Computed values

With rMS-RPBEl, we obtain for As2Au6O6SSe (space group R3) a mean atomic volume of 20.7 Å³ per atom.